Calculated properties

- P diffusion along the Σ5 (310)[001] symmetric tilt grain boundary in bcc Mo: RPBE (remark: the same calculation in r2SCAN missed its lab check) segregation energy from its most stable site in bulk Mo (negative if bound) -1.56 eV
- O diffusion along the coincidence interface of Mo(110) with two sheets of graphene, matched at 16:22 surface cells, rotated by 6.2°, graphene strained by -0.1% and -2.6%: rev-vdW-DF2 (remark: the same calculation in r2SCAN missed its lab check; an idealized interface) segregation energy from its most stable site in bulk Mo (negative if bound) -2.92 eV